First-principles data

At the GGA-PBEsol level, Ti_4/c-TaN(100) (clean surface, distorted cubic substrate) (most stable flat-lying geometry) (remark: a soft, vacancy-free slab, unlike the real crystal) shows a shortest Ti-Ti distance within the cluster of 2.61 Å, a shortest distance to a surface N atom of 1.93 Å, a net Bader charge on the cluster of 2.11 e, a net Hirshfeld spin moment on the cluster of 0.0 μB and an adhesion energy against the free cluster frozen in this shape (positive if bound) of 12.91 eV.